Simulation summary

compound	space group	system	expt.	method	remark	result
orthorhombic AgCNS	Pnnm	-	-	LDA	-	hole eff. mass (directional harmonic avg.) 0.925 m_0
Cd$_3$Be$_2$Se$_5$	Imm2	-	-	HSE06	-	V/N 24 Å3/atom
Ti$_2$IrRhCo$_2$Al$_2$	P-4m2	-	-	r2SCAN	-	near-Fermi-level density of states (DOS, window half-width ≈ 0.2 eV) 0.297 states/eV per atom; DOS spin polarization near E$_F$ 99.91 %; largest single-site spin moment (m$_{max}$) 1.276 μB
As2O5	P63/mmc	-	-	rev-vdW-DF2	-	effective mass of electrons 0.47 m_0
Sn$_6$SiO$_8$	F-43m	-	-	SevenNet-0 (machine-learned potential)	-	polycrystalline longitudinal sound velocity 2.886 km s⁻¹; transverse sound velocity v$_t$ of the polycrystalline aggregate 1.591 km s⁻¹; elastic Debye temperature θ$_D$ 198.2 K
YPd$_2$Al$_3$	P6/mmm	-	-	r2SCAN	without LO-TO splitting	ω$_{max}$(Γ) 457 cm^-1
Mo$_3$Ru$_3$Ga$_2$	R3m	ε$_{biax}$ = +3% in the (0001) plane	-	PET-MAD-S 1.6 (machine-learned potential)	-	E$_{strain}$ 30.97 meV/atom; average of the two in-plane principal stresses (tension taken as positive) 11.31 GPa
Cu$_3$Pb	R-3m	-	-	PBEsol	-	V/N 15 Å3/atom
AgCuSe	P6$_3$/mmc	-	AgCuSe (eucairite (orthorhombic)): density 7.887 g/cm³ (298 K, X-ray diffraction)	r2SCAN	-	calculated density 7.658 g/cm3; mean nearest-neighbour distance 2.589 Å; length of lattice vector a 4.118 Å; c-axis length 7.394 Å; Ag-site bond length averaged over the 12 nearest neighbours 3.012 Å
SnSiO$_4$	Pmma	-	-	rigid-ion Morse (force field)	-	V/N 22 Å3/atom
AgCu3	C2/m	+1.2% biaxial strain in the (001) plane	-	PBEsol	-	near-Fermi-level density of states (DOS, window half-width ≈ 0.2 eV) 0.305 states/eV per atom; Fermi velocity averaged over the Fermi surface 9.949 10⁵ m/s; E$_{strain}$ 1.251 meV/atom; average of the two in-plane principal stresses (tension taken as positive) 1.333 GPa
CuSnBi	R-3m	-	-	SevenNet-l3i5 (machine-learned potential)	-	V/N 25 Å3/atom
Zr$_5$S$_4$	I4/m	-	-	r2SCAN	-	V/N 21 Å3/atom
FeCo$_4$AgGa$_2$	P4/mmm	-	-	MACE-MPA-0 (machine-learned potential)	-	stiffness matrix element C44 106.7 GPa; Voigt-Reuss-Hill Poisson ratio ν$_{VRH}$ 0.355; polycrystalline longitudinal sound velocity 5.162 km s⁻¹; transverse sound velocity v$_t$ of the polycrystalline aggregate 2.449 km s⁻¹; elastic Debye temperature θ$_D$ 352.8 K
Ag$_3$PS$_4$	I-42m	-	-	PET-OMat-S (machine-learned potential)	without LO-TO splitting	ω$_{max}$(Γ) 461 cm^-1
Ru2RhAgAl6	Amm2	-	-	LDA	-	near-Fermi-level density of states (DOS, window half-width ≈ 0.2 eV) 0.307 states/eV per atom